{"formula": "H₂O on unpassivated RuAl(110)", "case": "molecular adsorbate, areal density 1.00 nm⁻²", "xc": "r2SCAN+rVV10", "net QTAIM charge of the adsorbate [e]": 0.04, "change in work function on adsorption (ΔΦ) [eV]": -0.58}
{"formula": "alpha-AlF₃ (011̄2), 6-fold coordinated site", "case": "ligand transfer F* + SiCl4 → Cl* + SiFCl3, which hands Cl to a top Al atom (originally bonded to 6 F; already with 2 Cl in place of as many F), surface area of 1.92 nm² per cell", "xc": "r2SCAN+rVV10", "remark": "the saddle covers only part of the step", "Cl-Al separation at the saddle point (bond formed in the reaction) [Å]": 3.83, "Si-F separation at the saddle point (bond formed in the reaction) [Å]": 4.19, "Si-Cl separation at the saddle point (bond broken in the reaction) [Å]": 2.85, "F-Al interatomic distance at the saddle point, shorter of two bonds the reaction breaks [Å]": 1.76, "r‡(F-Al), longer of two cleaved bonds [Å]": 1.82, "lower bound on the imaginary frequency of the transition state [cm-1]": 129}